Computed values

RbAgNpBr6 (space group P-31c) by r²SCAN+rVV10 => formation energy -1.45 eV atom⁻¹
Ni13Ga2 (space group P-1) by DFT (r2SCAN) => formation energy -0.11 eV atom⁻¹
Zn2Rh3Zr3 (space group P6_3/mcm, no. 193) by DFT (r2SCAN) => formation energy -0.67 eV atom⁻¹
CoSbS (space group Pbca, no. 61) by DFT (r2SCAN) => formation energy -0.32 eV atom⁻¹
CsAc2PtO5 (space group P4/mbm) by DFT (r2SCAN) => formation energy -2.47 eV atom⁻¹
VTl2LiCl5 (space group Cmc2_1, no. 36) by r²SCAN+U+rVV10 => formation energy -1.50 eV atom⁻¹
MgHf3Co8 (space group P3m1) by DFT (r2SCAN) => formation energy -0.21 eV atom⁻¹
Zn5Au2Rh (space group I4/mmm, no. 139) by DFT (r2SCAN) => formation energy -0.28 eV atom⁻¹
AuPd3Zr8 (space group P4/mmm, no. 123) by DFT (r2SCAN) => formation energy -0.48 eV atom⁻¹
CuBi2CaBa2F14 (space group C2/c, no. 15) by r²SCAN+U => formation energy -3.21 eV atom⁻¹
Au2Pd3Y2 (space group C2/m, no. 12) by DFT (r2SCAN) => formation energy -0.86 eV atom⁻¹
Al2PdIr2CrTi2 (space group P-4m2, no. 115) by DFT (r2SCAN) => formation energy -0.83 eV atom⁻¹
GaYO3 (space group R-3c, no. 167) by DFT (r2SCAN) => formation energy -2.94 eV atom⁻¹
graphite (C) (space group P63/mmc) by r²SCAN+rVV10 => formation energy 0.00 eV atom⁻¹ [experiment: C (diamond, Fd-3m): formation enthalpy = 1.88 kJ/mol (298 K)]
FrNaHgSe2 (space group Cmme) by r²SCAN+rVV10 => formation energy -0.98 eV atom⁻¹
Zn5IrRh2 (space group I4/mmm, no. 139) by DFT (r2SCAN) => formation energy -0.38 eV atom⁻¹
tetragonal CrB by DFT (r2SCAN) => formation energy -0.42 eV atom⁻¹ [experiment: CrB (Cmcm): formation enthalpy = -75.3 kJ/mol (298.15 K)]
C18H14F4I2N2S2 (space group P-1, no. 2) by r²SCAN+rVV10 => formation energy -0.21 eV atom⁻¹
Ba2CrTaO6 (space group Fm-3m) by r²SCAN+U => formation energy -3.18 eV atom⁻¹
La2Ir3PtAs4 (space group P-4m2) by DFT (r2SCAN) => formation energy -0.92 eV atom⁻¹
Am2O2At (space group C2/m, no. 12) by DFT (r2SCAN) => formation energy -2.68 eV atom⁻¹
Na8SnSi6O18 (space group R-3m) by DFT (r2SCAN) => formation energy -2.60 eV atom⁻¹
RbRuTeO6 (space group P312) by DFT (r2SCAN) => formation energy -1.28 eV atom⁻¹
Zn17MgY (space group R3m, no. 160) by DFT (r2SCAN) => formation energy -0.15 eV atom⁻¹
RhY2Si3 (space group P6_3/mmc, no. 194) by DFT (r2SCAN) => formation energy -1.00 eV atom⁻¹
NpScLi2O6 (space group R3, no. 146) by DFT (r2SCAN) => formation energy -2.84 eV atom⁻¹
Zr4P3S (space group R-3m, no. 166) by DFT (r2SCAN) => formation energy -1.55 eV atom⁻¹
InZn5Sc6 (space group Immm, no. 71) by DFT (r2SCAN) => formation energy -0.43 eV atom⁻¹
HfCrCuSe4 (space group Imma, no. 74) by DFT (r2SCAN) => formation energy -1.02 eV atom⁻¹
Sc6Zn23Si (space group Fm-3m) by DFT (r2SCAN) => formation energy -0.34 eV atom⁻¹
SrBaSb4 (space group Pm, no. 6) by r²SCAN+rVV10 => formation energy -0.86 eV atom⁻¹
LiH2At (space group Cmcm, no. 63) by r²SCAN+rVV10 => formation energy -0.56 eV atom⁻¹